{"compound": "Na2SrSiO4", "space_group": "I-42m, no. 121", "method": "DFT-PBEsol", "enthalpy of formation [eV/atom]": -2.5}